Simulation summary

Compound & Space group & System & Method & Remark & Result \\
\hline
ScPtGa & Pnma & - & DFT-r2SCAN & not checked against measurements & Sc s-orbital share of the PDOS at E_F 1 %; Sc p-orbital share of the PDOS at E_F 2 %; Sc-d fraction of the projected DOS at the Fermi energy 43 %; Pt s-orbital share of the PDOS at E_F 2 %; Pt p-orbital share of the PDOS at E_F 4 %; Pt-d fraction of the projected DOS at the Fermi energy 15 % \\
SiC & P63mc & interstitial Li at the core of the basal 90° Shockley partial dislocation with C core atoms, 4H polytype, Burgers vector 1/3⟨1-100⟩, line along ⟨11-20⟩, glide plane (0001), core structure: glide set, with the double-period reconstruction, one defect per 12.3 Å of line & DFT-r2SCAN & not checked against measurements & Fermi level above the bulk VBM at which the defect at the core changes between charge states +1 and -1 2.09 eV \\
first transition state in the aqueous oxidation of the Si-Si bond of SiH(OH)-SiH2 in the ring SiH(OH)(SiH2)5 (a cluster model of amorphous silicon) by H2O2 & - & 3 further explicit waters, etchant at 1 mol/L, multistep oxidation; at this point: Si-O forms and 3 H transfers & B3LYP-D4/C-PCM & - & internuclear distance of the scissile Si–Si bond to the leaving group 2.379 Å; imaginary frequency (absolute value) 610 cm⁻¹; internuclear distance of the nascent Si–O bond 1.906 Å; ∠(forming bond, bond to LG) 82 degrees \\
indium gallium oxide (amorphous, 1 In per 2 Ga) & - & O atom (bonded to 1 In and 2 Ga; 2.09 Å from the defect) at an O vacancy holding two H (charge +2; as one H on metal and a hydroxyl; the missing O was bonded to 2 In and 1 Ga; nearest metals Ga at 1.9 Å, In at 2.7 Å, Ga at 3.0 Å, Ga at 3.2 Å and In at 3.4 Å) & LAK on r²SCAN geometries & such values missed their lab check; a learned potential made the glass & ¹⁷O NMR quadrupolar coupling parameter C_Q 4.94 MHz \\
gaseous IrCl & - & name: iridium monochloride & binary-encounter-Bethe (BEB) theory on G0W0 levels//ωB97X-D3(BJ) & not checked against measurements & total electron-impact ionization cross section at 10 eV 0.277 Å²; total electron-impact ionization cross section at 12 eV 1.20 Å²; total electron-impact ionization cross section at 15 eV 3.03 Å²; total electron-impact ionization cross section at 20 eV 5.65 Å²; total electron-impact ionization cross section at 30 eV 8.70 Å²; total electron-impact ionization cross section at 50 eV 10.8 Å² \\
gas-phase dissociative ionization e⁻ + NbCl4(NEtMe) → NbCl3(NEtMe)⁺ + Cl + 2 e⁻ & - & - & r²SCAN-D4//ωB97X-D3(BJ) & not checked against measurements & thermodynamic threshold (T = 0 K) 9.99 eV \\
Al(CH3CH(CH2)CH3)2Cl surface species on the Al-terminated (10-11) facet of Ni2Al3 & - & - & r²SCAN+rVV10//rev-vdW-DF2 & the same calculation in rev-vdW-DF2 missed its lab check & surface binding energy of the adsorbate, E_b (negative if bound) -2.07 eV; E_form using solid Al and CH4, HCl and H2 gases as references 2.55 eV \\
N vacancy with extra O near the Si3N4/SiO2 interface & - & 0.7 Å into the a-Si3N4 from interface 1 & HISS & one site in one model; shallow levels aren't counted & thermodynamically stable charge state with E_F at the valence band maximum of amorphous Si3N4 1 e; stable charge state with the Fermi level at the conduction band minimum of a-Si3N4 -1 e \\